Computed values

r²SCAN+D4 gives trigonal CaMg2As2 in P-3m1 an electron effective mass of 0.39 m₀.